Computed values

Compound, Space group, System, Functional, Remark, Result
c-BAs, -, "Cu incorporated on the B sublattice, charge -2, atom: As with 3 B at 2.05 Å and 1 Cu at 2.21 Å, 2.2 Å from the defect", r²SCAN ΔSCF, such values missed their lab check; one k-point can split like atoms by about 0.3 eV, "As 3d core-level shift (CLS) referenced to the ideal bulk crystal -1.84 eV; initial-state component of the arsenic 3d XPS chemical shift, referenced to the defect-free host -1.81 eV; final-state contribution to the As 3d core-level shift relative to the perfect crystal -0.03 eV"
wurtzite GaN, "P6₃mc, No. 186", "As incorporated on the N sublattice complexed with Ca incorporated on the Ga sublattice, charge +3, atom: As with 2 N at 1.89 to 2.18 Å, 1 Ga at 2.39 Å and 1 Ca at 2.62 Å, part of the defect", HSE06 ΔSCF on r²SCAN geometries, such values missed their lab check, As 3d BE shift referenced to the arsenic-on-gallium defect with charge +2 -1.70 eV
zinc-blende GaAs, F-43m, "Be on Ga's site next to a vacancy of As, charge +2, atom: As with 1 Be at 2.21 Å and 3 Ga at 2.45 to 2.47 Å, 2.2 Å from the defect", PBEsol ΔSCF on r²SCAN geometries, such values missed their lab check; one k-point can split like atoms by about 0.3 eV, As 3d core-level shift (CLS) referenced to the ideal bulk crystal 0.25 eV
CuAu-I ordered InGaAs₂, -, "Sn incorporated on the In sublattice complexed with a H interstitial, In and Ga in alternate (001) planes (the real alloy is mostly random), charge 0, atom: As with 2 Ga at 2.48 to 2.50 Å, 1 Sn at 2.61 Å and 1 In at 2.64 Å, 2.6 Å from the defect", PBEsol ΔSCF on r²SCAN geometries, such values missed their lab check; one k-point can split like atoms by about 0.3 eV, As 3d core-level shift (CLS) referenced to the ideal bulk crystal 0.10 eV